Calculated properties

Within r2SCAN+rVV10, Tl3Cr2SbSe6 (space group #12) is found to have a distance between the nearest chromium and selenium atoms of 2.57 Å, a distance between the nearest antimony and selenium atoms of 2.80 Å and a distance between the nearest thallium and selenium atoms of 3.16 Å.

La4Sb2PTe (space group #10) was studied in r2SCAN+rVV10, where its distance between the nearest lanthanum and phosphorus atoms equals 3.09 Å, its distance between the nearest lanthanum and antimony atoms equals 3.17 Å and its distance between the nearest lanthanum and tellurium atoms equals 3.22 Å.

Ni2PdZn8 (space group Cmmm) was studied in r²SCAN, where its distance between the nearest nickel and zinc atoms equals 2.34 Å, its distance between nearest zinc atoms equals 2.48 Å and its distance between the nearest palladium and zinc atoms equals 2.51 Å.

Within r²SCAN, Ti6Cr7 (space group R-3m) is found to have a distance between nearest chromium atoms of 2.38 Å, a distance between nearest titanium atoms of 2.39 Å and a distance between the nearest titanium and chromium atoms of 2.73 Å.

Within r2SCAN+rVV10, NdYb3S6 (space group #11) is found to have a distance between the nearest ytterbium and sulfur atoms of 2.63 Å and a distance between the nearest neodymium and sulfur atoms of 2.89 Å.

Within r²SCAN, Ca4ZnIn3 (space group #123) is found to have a distance between the nearest calcium and zinc atoms of 3.20 Å and a distance between the nearest calcium and indium atoms of 3.31 Å.

Np(BH4)3 (space group #226) was studied in r²SCAN, where its distance between the nearest boron and hydrogen atoms equals 1.23 Å and its distance between the nearest neptunium and hydrogen atoms equals 2.37 Å.

Within r2SCAN+U, La2Fe2O7 (space group Fd-3m) is found to have a distance between the nearest iron and oxygen atoms of 1.99 Å and a distance between the nearest lanthanum and oxygen atoms of 2.25 Å.

Within r²SCAN, Y5Pd2Sb (space group #140) is found to have a distance between the nearest yttrium and palladium atoms of 2.99 Å and a distance between the nearest yttrium and antimony atoms of 3.28 Å.

Within r²SCAN, Rb4KF6 (space group #167) is found to have a distance between the nearest potassium and fluorine atoms of 2.54 Å and a distance between the nearest rubidium and fluorine atoms of 2.78 Å.

Within r²SCAN, Sr2Pd3PtSn4 (space group #115) is found to have a distance between the nearest palladium and tin atoms of 2.67 Å, a distance between the nearest platinum and tin atoms of 2.67 Å and a distance between the nearest strontium and palladium atoms of 3.52 Å.

Within r2SCAN+U, MnHfTiO6 (space group P42nm) is found to have a distance between the nearest manganese and oxygen atoms of 1.90 Å, a distance between the nearest titanium and oxygen atoms of 1.96 Å and a distance between the nearest hafnium and oxygen atoms of 2.06 Å.

AcPt3Zn2 (space group #191) was studied in r²SCAN, where its distance between the nearest platinum and zinc atoms equals 2.58 Å and its distance between the nearest actinium and zinc atoms equals 3.26 Å.

Zr2PdGe2 (space group #127) was studied in r²SCAN, where its distance between nearest germanium atoms equals 2.48 Å, its distance between the nearest palladium and germanium atoms equals 2.59 Å and its distance between the nearest zirconium and germanium atoms equals 2.73 Å.

PaSn2Se4 (space group #55) was studied in r2SCAN+rVV10, where its distance between the nearest tin and selenium atoms equals 2.76 Å and its distance between the nearest protactinium and selenium atoms equals 2.85 Å.

C32H34Cl4O6W2 (space group P-1) was studied in r2SCAN+rVV10, where its distance between the nearest hydrogen and carbon atoms equals 1.08 Å, its distance between the nearest carbon and oxygen atoms equals 1.15 Å, its distance between nearest carbon atoms equals 1.23 Å, its distance between the nearest carbon and chlorine atoms equals 1.77 Å and its distance between the nearest tungsten and carbon atoms equals 1.99 Å.